Crystal & Space group & Method & Remark & Mixing energy relative to Cs$_{2}$KRbS$_{2}$ and Cs$_{2}$KRbSe$_{2}$ in the P$\bar{4}$m2 structure [meV/atom] \\
\hline
Cs2KRbSeS & I212121 & AM05 & doubtful: it includes the strain energy of another functional's geometry & 2.061 \\